{"formula": "bare Cu(100)", "case": "ordered monolayer of the phosphonic acid C6H7O3P (R-PO(OH)2 → RPO3H* + ½ H2, R = phenyl), 5.26 molecules per nm², 2 per cell", "xc": "optB88-vdW on rev-vdW-DF2 geometries", "remark": "not checked against measurements; a proton has passed between the heads, so the equation gives their average form", "reaction energy per molecule relative to the uncoated surface and gas-phase molecules (negative = favorable) [eV]": -1.96}
{"formula": "clean (111) facet of Cu2O", "case": "ordered monolayer of the thiol C12H23F3S (R-SH → RS* + H*, R = 12,12,12-trifluorododecyl, H* on a surface anion), coverage 3.23 molecules nm⁻², 1 per surface cell", "xc": "optB88-vdW on rev-vdW-DF2 geometries", "remark": "not checked against measurements; a non-stoichiometric surface may be more stable; includes a rearrangement of the surface", "reaction energy per molecule relative to the uncoated surface and gas-phase molecules (negative = favorable) [eV]": -3.11}
{"formula": "clean α-Al2O3(0001) surface", "case": "ordered monolayer of the amine C10H6F17N (R-NH2 → RNH2*, R = 1H,1H,2H,2H-perfluorodecyl), coverage 3.41 molecules nm⁻², 2 per surface cell", "xc": "BEEF-vdW on rev-vdW-DF2 geometries", "remark": "not checked against measurements", "reaction energy per molecule relative to the uncoated surface and gas-phase molecules (negative = favorable) [eV]": -2.14}
{"formula": "pristine Mo(110)", "case": "ordered monolayer of the phosphonic acid C4H11O3P (R-PO(OH)2 → RPO3H* + ½ H2, R = butyl), coverage 4.77 molecules nm⁻², 1 per surface cell", "xc": "rev-vdW-DF2", "remark": "not checked against measurements", "reaction energy per molecule relative to the uncoated surface and gas-phase molecules (negative = favorable) [eV]": -3.10, "reaction energy per unit area relative to the uncoated surface and gas-phase molecules (negative = favorable) [eV/nm²]": -14.8, "φ (uncoated substrate) [eV]": 4.83}
{"formula": "bare m-WO3(001) surface", "case": "ordered monolayer of the thiol C2H6S (R-SH → RS* + H*, R = ethyl, H* on a surface anion), coverage 3.69 molecules nm⁻², 2 per surface cell", "xc": "optB88-vdW on rev-vdW-DF2 geometries", "remark": "not checked against measurements; protons moved, so the layer isn't quite the equation's product", "reaction energy per molecule relative to the uncoated surface and gas-phase molecules (negative = favorable) [eV]": -1.25}
{"formula": "bare Ir(111)", "case": "ordered monolayer of the phosphonic acid C12H27O3P (R-PO(OH)2 → RPO3H* + ½ H2, R = dodecyl), 4.49 molecules per nm², 2 per cell", "xc": "BEEF-vdW on rev-vdW-DF2 geometries", "remark": "not checked against measurements; a thicker slab probably binds a little more strongly", "reaction energy per molecule relative to the uncoated surface and gas-phase molecules (negative = favorable) [eV]": -1.30}
{"formula": "clean anatase TiO2(101) surface", "case": "ordered monolayer of the thiol C2H6S (R-SH → RS* + H*, R = ethyl, H* on a surface anion), coverage 3.45 molecules nm⁻², 2 per surface cell", "xc": "r2SCAN+rVV10 on rev-vdW-DF2 geometries", "remark": "not checked against measurements; protons moved, so the layer isn't quite the equation's product", "reaction energy per molecule relative to the uncoated surface and gas-phase molecules (negative = favorable) [eV]": -0.98}
{"formula": "bare TiN(100)", "case": "ordered monolayer of the amine C8H19N (R-NH2 → RNH2*, R = octyl), 3.2 molecules per nm², 2 per cell", "xc": "optB88-vdW on rev-vdW-DF2 geometries", "remark": "not checked against measurements", "reaction energy per molecule relative to the uncoated surface and gas-phase molecules (negative = favorable) [eV]": -1.81}
{"formula": "pristine W(110)", "case": "ordered monolayer of the phosphonic acid C11H25O4P (R-PO(OH)2 → RPO3H* + ½ H2, R = 11-hydroxyundecyl), coverage 4.72 molecules nm⁻², 1 per surface cell", "xc": "optB88-vdW on rev-vdW-DF2 geometries", "remark": "not checked against measurements", "reaction energy per molecule relative to the uncoated surface and gas-phase molecules (negative = favorable) [eV]": -4.25}
{"formula": "bare m-HfO2(-111) surface", "case": "ordered monolayer of the amine C12H27N (R-NH2 → RNH2*, R = dodecyl), coverage 4.58 molecules nm⁻², 2 per surface cell", "xc": "rev-vdW-DF2", "remark": "not checked against measurements", "reaction energy per molecule relative to the uncoated surface and gas-phase molecules (negative = favorable) [eV]": -1.92, "reaction energy per unit area relative to the uncoated surface and gas-phase molecules (negative = favorable) [eV/nm²]": -8.8}
{"formula": "pristine Co(0001)", "case": "ordered monolayer of the phosphonic acid C12H27O3P (R-PO(OH)2 → RPO3* + H2, R = dodecyl), coverage 3.81 molecules nm⁻², 1 per surface cell", "xc": "optB88-vdW on rev-vdW-DF2 geometries", "remark": "not checked against measurements", "reaction energy per molecule relative to the uncoated surface and gas-phase molecules (negative = favorable) [eV]": -2.31}